Calculated properties

formula, space group, functional, remark, heat of formation [eV/atom]
Rb2Au6SnSi, R3m, DFT (LDA), doubtful: it includes the strain energy of another functional's geometry, -0.20
HfTa4C2N2, "C2/m, No. 12", DFT-PBEsol, -, -0.97
ScPtSn, "P63mc, No. 186", DFT-r2SCAN, -, -1.04
Pb3Cd2S5, C2/m, MS-PBEl, doubtful: it includes the strain energy of another functional's geometry, -0.43
WReS4, "Cm, No. 8", r2SCAN+D3(BJ), -, -0.69
AuAl8, "I4/mmm, No. 139", SevenNet-l3i5 (machine-learned potential), -, -0.05
Y5Sc3As7P, "R3m, No. 160", DFT-HSE06, -, -1.72
BaMgAg, Pnma, MACE-MPA-0 (machine-learned potential), -, -0.22
Hf6HgPb2, P-62m, DFT-PBEsol, -, -0.08
Bi2Ge2O7, "C2/m, No. 12", revTPSS, doubtful: it includes the strain energy of another functional's geometry, -1.44
Ce2Cu2O2TeS, "Imma, No. 74", DFT-PBEsol, -, -1.87
Ru7Co3, P-6m2, DFT-PBEsol, -, 0.09